Calculated properties

the gas-phase ion-pair formation e⁻ + PO(OH)2 → PO(OH)⁺ + OH⁻ + e⁻ by r²SCAN-D4//ωB97X-D3(BJ) (remark: not checked against measurements) => minimum energy thermochemically required for the reaction at 0 K 11.63 eV
the gas-phase ion-pair formation e⁻ + AsF2Br → AsF2⁺ + Br⁻ + e⁻ by CCSD(T)//ωB97X-D3(BJ) (remark: not checked against measurements) => minimum energy thermochemically required for the reaction at 0 K 8.58 eV
O⁻ formation from gaseous RuO(OH) by electron-induced ion-pair dissociation, leaving Ru(OH)⁺ by PBE0-D3(BJ)//ωB97X-D3(BJ) (remark: not checked against measurements; a ground state's spin is unsure) => minimum energy thermochemically required for the reaction at 0 K 11.28 eV
gas-phase dissociative electron attachment e⁻ + MeCN → CN⁻ + CH3, parent molecule: acetonitrile by PBE0-D3(BJ)//ωB97X-D3(BJ) (remark: not checked against measurements) => minimum energy thermochemically required for the reaction at 0 K 1.52 eV
gas-phase dissociative ionization e⁻ + Ge(OEt)4 → Ge(OEt)3 + OEt⁺ (rearranged) + 2 e⁻ by r²SCAN-D4//ωB97X-D3(BJ) (remark: not checked against measurements) => minimum energy thermochemically required for the reaction at 0 K 10.01 eV
gas-phase dissociative ionization e⁻ + Nb(vinyl)Cl4 → Nb(vinyl)Cl3 + Cl⁺ + 2 e⁻ by r²SCAN-D4//ωB97X-D3(BJ) (remark: not checked against measurements) => minimum energy thermochemically required for the reaction at 0 K 16.35 eV
gas-phase ion-pair formation e⁻ + ZnCl2(NHMe2) → ZnCl(NHMe2)⁺ + Cl⁻ + e⁻ by r²SCAN-D4//ωB97X-D3(BJ) (remark: not checked against measurements) => minimum energy thermochemically required for the reaction at 0 K 6.99 eV
gas-phase dissociative ionization e⁻ + TeMe(SH) → TeMe + SH⁺ + 2 e⁻ by ωB97M-V//ωB97X-D3(BJ) (remark: not checked against measurements) => minimum energy thermochemically required for the reaction at 0 K 12.56 eV
gas-phase dissociative ionization e⁻ + Nb(NtBu)(OH)3 → Nb(NtBu)(OH)2 + OH⁺ + 2 e⁻ by r²SCAN-D4//ωB97X-D3(BJ) (remark: not checked against measurements) => minimum energy thermochemically required for the reaction at 0 K 18.01 eV
gas-phase ion-pair formation e⁻ + TaCl5(NHMe2) → TaCl5⁻ + HNMe2⁺ + e⁻ by ωB97M-V//ωB97X-D3(BJ) (remark: not checked against measurements) => minimum energy thermochemically required for the reaction at 0 K 6.82 eV
the gas-phase dissociative ionization e⁻ + Al(vinyl) → Al⁺ + C2H3 + 2 e⁻ by ωB97M-V//ωB97X-D3(BJ) (remark: not checked against measurements) => minimum energy thermochemically required for the reaction at 0 K 9.15 eV
the gas-phase dissociative ionization e⁻ + RhH(OAc)2 → Rh(OAc)2 + H⁺ + 2 e⁻ by B2GP-PLYP-D3(BJ)//ωB97X-D3(BJ) (remark: not checked against measurements) => minimum energy thermochemically required for the reaction at 0 K 16.14 eV
gas-phase dissociative ionization e⁻ + InMe2I → InMe2 + I⁺ + 2 e⁻ by r²SCAN-D4//ωB97X-D3(BJ) (remark: not checked against measurements) => minimum energy thermochemically required for the reaction at 0 K 13.53 eV
the gas-phase dissociative electron attachment e⁻ + Mo(NtBu)Cl → MoCl + NtBu⁻ by B2GP-PLYP-D3(BJ)//ωB97X-D3(BJ) (remark: not checked against measurements) => minimum energy thermochemically required for the reaction at 0 K 4.70 eV
gas-phase dissociative ionization e⁻ + MoCpMe2 → MoCpMe + CH3⁺ + 2 e⁻ by PBE0-D3(BJ)//ωB97X-D3(BJ) (remark: not checked against measurements; a ground state's spin is unsure) => minimum energy thermochemically required for the reaction at 0 K 12.32 eV
gas-phase dissociative ionization e⁻ + AlMe(vinyl) → AlMe⁺ + C2H3 + 2 e⁻ by CCSD(T)//ωB97X-D3(BJ) (remark: not checked against measurements) => minimum energy thermochemically required for the reaction at 0 K 10.05 eV
gas-phase dissociative electron attachment e⁻ + CH2OMe → CH3OCH + H⁻, parent molecule: methoxymethyl radical by B2GP-PLYP-D3(BJ)//ωB97X-D3(BJ) (remark: not checked against measurements) => minimum energy thermochemically required for the reaction at 0 K 2.95 eV
dissociative attachment process e + CaI₂ → I⁻ + CaI in the gas phase by r²SCAN-D4//ωB97X-D3(BJ) (remark: not checked against measurements) => minimum energy thermochemically required for the reaction at 0 K 0.72 eV
the gas-phase ion-pair formation e⁻ + ReI5 → ReI4⁺ + I⁻ + e⁻ by PBE0-D3(BJ)//ωB97X-D3(BJ) (remark: not checked against measurements) => minimum energy thermochemically required for the reaction at 0 K 5.90 eV
Cl⁻ formation from gaseous IrOCl by electron-induced ion-pair dissociation, leaving IrO⁺ by B2GP-PLYP-D3(BJ)//ωB97X-D3(BJ) (remark: not checked against measurements) => minimum energy thermochemically required for the reaction at 0 K 10.21 eV
the gas-phase dissociative ionization e⁻ + AlMe3(NH3) → AlMe2(NH3) + CH3⁺ + 2 e⁻ by CCSD(T)//ωB97X-D3(BJ) (remark: not checked against measurements) => minimum energy thermochemically required for the reaction at 0 K 13.47 eV
gas-phase ion-pair formation e⁻ + AlMe2(O2CH) → AlMe2⁺ + O2CH⁻ + e⁻ by r²SCAN-D4//ωB97X-D3(BJ) (remark: not checked against measurements) => minimum energy thermochemically required for the reaction at 0 K 8.72 eV
gas-phase dissociative electron attachment e⁻ + BH2(SMe) → BH2 + SMe⁻ by CCSD(T)//ωB97X-D3(BJ) (remark: not checked against measurements) => minimum energy thermochemically required for the reaction at 0 K 2.95 eV
gas-phase dissociative electron attachment e⁻ + InH(OtBu) → InH⁻ + OtBu by B2GP-PLYP-D3(BJ)//ωB97X-D3(BJ) (remark: not checked against measurements) => minimum energy thermochemically required for the reaction at 0 K 1.76 eV
ionizing electron–MoF₄(OH) collision in the gas phase that yields the MoF₄ cation, a neutral OH fragment and 2 free electrons by r²SCAN-D4//ωB97X-D3(BJ) (remark: not checked against measurements) => minimum energy thermochemically required for the reaction at 0 K 12.79 eV
the gas-phase dissociative electron attachment e⁻ + O3 → O2⁻ + O, parent molecule: ozone by ωB97M-V//ωB97X-D3(BJ) (remark: not checked against measurements; spin-contaminated) => minimum energy thermochemically required for the reaction at 0 K 0.30 eV
fragmentation of an isolated Ir(CO)(PH₃) molecule into Ir(CO)⁻ and PH₃ upon electron attachment by B2GP-PLYP-D3(BJ)//ωB97X-D3(BJ) (remark: not checked against measurements; includes a large, rough spin-orbit shift) => minimum energy thermochemically required for the reaction at 0 K 0.42 eV
reaction WF₂Cl₄(g) + e⁻ → WF₂Cl₃⁺(g) + Cl(g) + 2e⁻ by B2GP-PLYP-D3(BJ)//ωB97X-D3(BJ) (remark: not checked against measurements) => minimum energy thermochemically required for the reaction at 0 K 11.04 eV
gas-phase dissociative electron attachment e⁻ + GaCl(NEtMe) → GaCl⁻ + NEtMe by B2GP-PLYP-D3(BJ)//ωB97X-D3(BJ) (remark: not checked against measurements) => minimum energy thermochemically required for the reaction at 0 K 0.74 eV
gas-phase EI fragmentation pathway AsH₂(SiH₃) + e⁻ → AsH(SiH₃) + H⁺ + 2e⁻ by B2GP-PLYP-D3(BJ)//ωB97X-D3(BJ) (remark: not checked against measurements) => minimum energy thermochemically required for the reaction at 0 K 16.59 eV
the gas-phase dissociative ionization e⁻ + RhF4 → RhF3⁺ + F + 2 e⁻ by PBE0-D3(BJ)//ωB97X-D3(BJ) (remark: not checked against measurements; a ground state's spin is unsure) => minimum energy thermochemically required for the reaction at 0 K 14.25 eV
gas-phase ion-pair formation e⁻ + Ge(CH2SiMe3)Cl3 → GeCl3⁻ + CH2SiMe3⁺ (rearranged) + e⁻ by r²SCAN-D4//ωB97X-D3(BJ) (remark: not checked against measurements) => minimum energy thermochemically required for the reaction at 0 K 5.96 eV